DFT results

RbAlBr3Cl3 (P1)
functional: r2SCAN+D3(BJ)-ATM
remark: doubtful: it includes the strain energy of another functional's geometry
energy of mixing from RbAlBr6 and RbAlCl6 in the P1 structure: 3.375 meV/atom